Calculated properties

According to r2SCAN on r2SCAN+rVV10 geometries, a C atom (in C13H17HfO; bonded to H, 2 C and Hf; one of 8 alike) of reacted Hf(MeCp)2Me(OMe) (split into C13H17HfO (on O) and CH3 (on Ru)) on Ru(0001)-(2×2) with 0.25 ML of O in hcp sites (0.57 nm⁻² coverage) (remark: other products may be lower) has an initial-state Bader charge of C (no core hole) of -0.17 e and a max–min spread in initial-state C 1s chemical shifts among like atoms of 0.24 eV.
According to r2SCAN+rVV10, the band of the umbrella of CH3 bonded to Mg and Si (one mode per cell) at the reacting site after the step SiMe3(NMe2) → SiMe3* + NMe2* on pristine MgO(100) (supercell cross-section 1.4 nm²) (remark: not checked against measurements; the product may have lower forms) has an out-of-plane IR intensity per cell of 2.7 km/mol.
At the DLPNO-CCSD(T)/CBS//B3LYP-D4 plus ωB97M-V/SMD solvation level, the aqueous oxidation of the Si-Si bond of SiH2(SiH3)-SiH3 (a cluster model of silicon) by HO2⁻ (4 further explicit waters, etchant at 1 mol/L, multistep oxidation) (remark: this method missed its lab check) shows a ΔG‡(25 °C, largest rise from reactants or any earlier minimum) of 43.7 kJ mol⁻¹ and a log10(k_Eyring/s⁻¹) per bond at 25 °C with 1 mol/L etchant of 5.1.
At the LAK on r2SCAN geometries level, an O atom (bonded to 2 In and 2 Zn; 3.45 Å from the defect) at interstitial H (charge -1; as a hydroxyl; nearest metals Zn at 2.6 Å, Zn at 2.6 Å, In at 2.6 Å, In at 2.8 Å and In at 2.8 Å) in amorphous In-Ga-Zn-O (In:Ga:Zn = 2:1:3) (remark: such values missed their lab check; a learned potential made the glass; it may ionize in a larger cell; metals trap two of the electrons, and in HSE06 such forms are almost never as stable as charge +1; includes a lasting rearrangement of the glass; the sign means little, as η is near 1) shows a nuclear quadrupole coupling constant C_Q of ¹⁷O of 1.66 MHz.
At the r2SCAN+rVV10 with HSE06 band edges level, Sn at the Cd position (Sn(Cd)) in zinc-blende cadmium telluride shows a zero-phonon line energy E_ZPL for capture of a hole by the defect with charge 0 of 0.98 eV, a structural relaxation energy after a defect of charge 0 captures a hole of 0.28 eV, an average phonon energy ⟨ħω⟩ for hole trapping at a defect of charge 0 of 14 meV, a S (Huang–Rhys, lower bound) for h⁺ capture at q = 0 of 19.5, a ΔEb (classical, nonradiative hole capture, q = 0) of 0.45 eV and a spectral width of the emission at T = 300 K (h⁺ capture, initial q = 0) of 0.29 eV.
At the r2SCAN+rVV10 level, the band of the bend of CH bonded to two C (the 3rd highest in wavenumber of 9 such; 2 modes per cell) at the reacting site after the step Si-H* + SiPh(OMe)3 → Si-SiPh(OMe)2* + MeOH on Si(100)-(2×1), with one H on each dimer atom (1.2 nm² cell) (remark: the product may have lower forms) shows an intensity-weighted mean harmonic frequency of 1194 cm⁻¹ and a vibrational wavenumber in the harmonic approximation with hydrogen exchanged for deuterium of 874 cm⁻¹.
At the HSE06 on r2SCAN geometries level, an O atom (bonded to 2 In and 2 Zn at 1.96 to 2.18 Å) in amorphous In-Zn oxide (In:Zn = 1:2) (defect-free, quenched sample 6) (remark: such values missed their lab check; a learned potential made the glass) shows a nuclear quadrupole coupling constant C_Q of ¹⁷O of -1.50 MHz.
According to hybrid DFT (HSE06), interstitial B (B(i)) in tungstenite (tungsten disulfide) (P63/mmc, #194) (remark: a lower state may be missing; a further charge may be stable; this method missed its lab check) has a highest stable defect charge state of 1 e.
At the DFT (PBEsol) level, W self-diffusion along the coherent interface of W(001) with TiN(001) (matched at 1:1 surface cells, rotated by 0°, TiN strained by 5.9% and 5.9%) (remark: the same calculation in r2SCAN missed its lab check; an idealized interface) shows a diffusion activation energy along [010], including any defect formation of 5.54 eV and a diffusion activation energy along [-100], including any defect formation of 5.54 eV.
According to ωB97X-D3(BJ), Sn(CH3)4 + SiH2Cl2 → Sn(CH3)3Cl + SiH2ClCH3 (gas-phase ligand exchange) has a ΔrS(298 K, 1 bar) of 14.3 J/(mol K) and a zero-point energy correction to the reaction enthalpy of 1.3 kJ mol⁻¹.
According to DD-r2SCAN, Al on Si's site next to Al on Si's site in 3C-SiC (F-43m) (in its lowest form at each charge) (remark: not checked against measurements) has an Ω_rel at q = 0 of 7.3 Å3, a min. slope of formation energy vs. (001) biaxial tensile strain across orientational variants of the defect, charge 0 of -165 meV/%, a largest (most positive or least negative) strain derivative of the formation energy among defect orientations, (001) biaxial tension, q = 0 of -101 meV/%, a minimum ∂E_form/∂ε over orientations, uniaxial tension along [110] with lateral relaxation, charge state 0 of -121 meV/% and a highest slope of formation energy vs. tensile strain among defect orientations, uniaxial stress along [110], charge 0 of 14 meV/%.
At the r2SCAN on r2SCAN+rVV10 geometries level, a surface O atom (bonded to 3 Hf; 4.7 Å below the adsorbate-free surface's top heavy atom; one of 2 alike) beside intact adsorbed AlCl3 on monoclinic HfO2(-111) fluorinated to 18.3 F atoms/nm² (0.76 nm⁻² coverage) (remark: the surface is metastable, as it has a lower form; a bond of the surface opens) shows an initial-state Bader charge of O (no core hole) of -1.28 e and a Bader atomic charge q(O) in the core-hole final state, hole charge counted of -0.78 e.
At the HSE06+D3(BJ)//r2SCAN+rVV10 level, Pt_6 adsorbed on pristine rutile TiO2(110) (unreacted on the surface) (remark: the same calculation in r2SCAN+rVV10 missed its lab check; the program warned about an electronic state; depends on the slab's thickness) shows an E(heaped or upright) − E(flat-lying) of -0.62 eV.
According to r2SCAN+rVV10, a bilayer of GaSe-type Ga2SSe (S-Ga-Ga-Se from the bottom) sliding from AbbA BaaB to AbbA CbbC stacking (sites lettered from the bottom, anions in capitals) (remark: not checked against measurements) has an interlayer slip barrier out of AbbA CbbC stacking of 11.75 meV per unit cell.
According to rev-vdW-DF2//r2SCAN+rVV10, the removal of one surface atom as GeF2(g) on Ge(100)-(2×1), with one Cl on each dimer atom, after replacing 4.7 Cl per nm² by F (1.28 nm² cell) (remark: not checked against measurements; an upper bound) has a minimum removal energy over the sites sampled, any ligands coming from the surface of 1.57 eV.
According to r2SCAN+rVV10, the band of the bend of IrH bonded to 9 Ir (the lower in wavenumber of 2 such; one mode per cell) at the reacting site before the step Et* + H* → C2H6 (earlier: C2H6 dissociates at a bond to H) on clean Ir(111) (supercell cross-section 1.0 nm²) (remark: not checked against measurements) has an out-of-plane IR intensity per cell of 0.0 km/mol.
According to PBEsol on r2SCAN geometries, a lattice Al atom given an initial recoil energy in AlF3 (aluminium fluoride) (176-atom α-AlF3 supercell at 0 K, 6-fold F-coordinated recoil atom, direction ≈ [11-20] + 3°, 38° to the nearest bond, b = 0.2 Å for the Al atom 4.8 Å ahead, one trajectory, T_recoil = 61.6 eV) (remark: not checked against measurements) has a stored defect energy after relaxation of 10.62 eV.
At the DFT (r2SCAN) level, an ordered substitutional alloy with Ti occupying 1/16 of the Mo sites in Mo (molybdenum) (Im-3m, #229) (neutral Mo15Ti supercell, space group Pm-3m, uniaxial tension along [100], transverse stresses relaxed) shows a transverse strain along [010] at 15% tensile strain of -4.0 % and a transverse strain along [010] at 17.5% tensile strain of -4.9 %.
At the DFT (PBEsol) level, the band of the symmetric Si-C stretch of CH3 bonded to Si (one mode per cell) at the reacting site after the step SiMe3(NMe2) → SiMe3* + NMe2* on W(110) bearing 0.5 ML O at threefold hollow sites in a (2×1) arrangement (supercell cross-section 1.1 nm²) (remark: the product may have lower forms) shows a mean bond length ⟨r⟩ of the stretching bonds of 1.862 Å.
According to DFT (r2SCAN), Mo at the Ge position (Mo(Ge)) in rutile germania (P42/mnm, #136) (total spin moment of 2 μB in the 0 charge state and 3 μB in the -1 charge state) (remark: one charge would lose its carrier to a band; such values missed their lab check) has a Franck–Condon energy EFC in final charge state 0, from the ground-state geometry of initial charge state -1 of 0.81 eV, a Huang–Rhys S of the final charge state 0 after a vertical transition at the geometry of charge state -1 of 9.8, an effective phonon energy ħΩ in charge state 0, along the 0/-1 configuration coordinate of 78 meV, an effective phonon energy ħΩ in charge state -1, along the 0/-1 configuration coordinate of 77 meV and a spectral width of the emission at T = 0 K (h⁺ capture, initial q = -1) of 0.61 eV.
According to r2SCAN on r2SCAN+rVV10 geometries, an N atom (in NH2; bonded to 2 H, and to Ga of the surface) of the adsorbed product of the step NH3 → NH2* + H* (NH3 dissociates at a bond to H) on bare GaAs(110) (coverage 0.74 per nm²) (remark: the product may have lower forms) has an initial-state Bader charge of N (no core hole) of -1.35 e, a Bader atomic charge q(N) in the core-hole final state, hole charge counted of -1.26 e and a screening electrons gained by the adsorbate with the core hole (Bader count, which overstates charge transfer) of 0.38.
At the harmonic transition-state theory on RPBE//rev-vdW-DF2 level, the reaction Si2Cl6* → 2 SiCl3* on Si-terminated tetragonal MoSi2(112) precovered with 3.2 PF3 per nm² (cell cross-section 1.24 nm^2) (remark: a lower path may have been missed; only an estimate, as no saddle converged; may be too fast, as any rise to the separated fragments isn't counted) shows a log10 γ (reaction probability per gas-phase collision with the surface, no blocking by the layer, 300 °C) of -25.5.
At the HSE06 on r2SCAN geometries level, an O atom (bonded to 1 In and 2 Ga at 1.84 to 2.17 Å) in amorphous In-Ga oxide (In:Ga = 1:5) (defect-free, quenched sample 5) (remark: such values missed their lab check; a learned potential made the glass) shows a nuclear quadrupole coupling constant C_Q of ¹⁷O of 4.82 MHz.
At the hybrid DFT (HSE06) level, Rh at the Ti position (Rh(Ti)) in tetragonal STO (charge +1, spin 1, about C1 symmetry, nucleus: Ti with 6 O at 1.85 to 2.14 Å, 3.99 Å from the atom with the most spin, mean of 2 alike) (remark: not checked against measurements; some of the distortion may be the host's own) shows a nuclear quadrupole coupling constant CQ of ⁴⁷Ti of 21.3 MHz and an asymmetry parameter η of 0.26.